First-principles data

As measured, unstrained SiC (β (cubic, diamond-type), F-43m) has a band gap of 2.2 eV. 3C-SiC in F4̄3m (biaxially strained by +1% in the (001) plane, cell otherwise fixed) was studied in PBE, where its computed band gap equals 1.29 eV.
Within PET-OMAD-S (machine-learned potential), Ta₅NbN₆ in P6̄ is found to have an energy of formation of -1.32 eV/atom.
Ge₇Si in C2/m (biaxial ε_∥ = +1%, (001) plane) was studied in optB86b-vdW (remark: doubtful: the gap is so narrow that the bands may be crossed or inverted), where its computed band gap equals 0.05 eV.
ZnSiN₂ in P3m1 (under +0.75% shear between [112̄0] and [11̄00]) was studied in mBJ, where its computed smallest direct gap equals 1.187 eV.
Within PET-OMat-S+D3(BJ) (machine-learned potential), HfSi₅N₈ in I4̄ is found to have a volume of 10.5 Å³/atom.
BeCaO₂ in I4̄2d was studied in MACE-MPA-0 (machine-learned potential) (remark: without LO-TO splitting), where its top optical phonon equals 680 cm-1.
Zr3Ti3In2C2 in P-4m2 was studied in SevenNet-l3i5 (machine-learned potential), where its lowest optical phonon at the zone centre (negative if imaginary) equals 89.62 cm⁻¹.
Within PBE, Al₂AsN in Cm (remark: doubtful: it includes the strain energy of another functional's geometry) is found to have an energy of formation of -0.70 eV/atom.
InGa₃Se₄ in P3m1 (uniaxially strained by +1.5% along [112̄0]) was studied in revTPSS, where its computed band gap equals 0.59 eV.
Within PBE, Cr₆AlSi in Pm3̄ is found to have a density of states within about 0.2 eV of the Fermi level of 0.733 states/eV per atom.
Ba₃ZrNbSnO₉ in Amm2 was studied in MACE-MPA-0 (machine-learned potential), where its volume equals 14.9 Å³/atom.
rocksalt LaO in Fm3̄m was studied in PET-MAD-S 1.6 (machine-learned potential), where its bulk modulus equals 113 GPa.
Within MACE-MPA-0+D3(BJ) (machine-learned potential), HfZrO₃Se in Pmm2 is found to have a shear modulus (Hill average) of 42.93 GPa, a Young's modulus (Hill average) of 111.2 GPa, a Poisson's ratio (Hill average) of 0.295, a longitudinal speed of sound in a polycrystal of 4.650 km/s, a transverse speed of sound in a polycrystal of 2.506 km/s and an elastic Debye temperature of 330.1 K.
Within PBEsol, Zr₃SiO₈ in Cmmm is found to have a volume of 11.4 Å³/atom.
Measurements on unstrained Pt3Fe (Cu3Au type, Pm-3m) find an ordered moment of 3.3 μB (for Fe, 0 K, saturation moment). Within PBE, Pt₃Fe in Pm3̄m (same cell size and shape as Co₃Fe) is found to have a density of states within about 0.2 eV of the Fermi level of 1.085 states/eV per atom, a mean Fermi velocity of 3.735 10⁵ m/s, a spin polarisation near the Fermi level of -31.05 % and a largest spin moment on one atom of 2.411 μB.
LiSbVO4 in P4322 was studied in r²SCAN, where its largest spin moment on one atom equals 0.990 μB.
orthorhombic LaTaO₄ (biaxial ε_∥ = +1%, (001) plane) was studied in PBE, where its computed smallest direct gap equals 3.356 eV.
MgZnO₂ in R3̄m (uniaxially strained by -3% along [0001]) was studied in LDA, where its volume equals 9.1 Å³/atom.
Within PET-MAD-S 1.6 (machine-learned potential), BaCaTi₂O₆ in I4̄2m (biaxial ε_∥ = +3.6%, (100) plane) is found to have an energy relative to the unstrained cell of 33.22 meV/atom and a mean in-plane stress, positive in tension of 11.55 GPa.
Within GFN1-xTB (tight binding), osbornite (TiN) (biaxial ε_∥ = +0.8%, (111) plane) is found to have an energy relative to the unstrained cell of 1.711 meV/atom and a mean in-plane stress, positive in tension of 3.041 GPa.
Within PBE, TiWN₂ in P3m1 is found to have a density of 9.019 g/cm³, a mean distance to the nearest neighbour of 1.950 Å, a lattice constant a of 3.060 Å, a lattice constant c of 5.897 Å and a mean distance from the W site to its 4 nearest neighbours of 2.088 Å.
Within LDA, SnC in R3̄m is found to have a volume of 15.9 Å³/atom.
MgHfO₃ in Pm3̄m was studied in HSE06@PBE, where its computed smallest direct gap equals 2.680 eV.
Cs₂RbInF₆ in Fm3̄m (uniaxially strained by -4.5% along [111]) was studied in PBEsol, where its lattice constant a equals 9.414 Å, its density equals 4.631 g/cm³, its mean distance to the nearest neighbour equals 2.352 Å, its shortest distance from Rb to its first shell of neighbours equals 2.628 Å, its longest distance from Rb to its first shell of neighbours equals 2.628 Å and its mean transverse strain equals 1.853 %.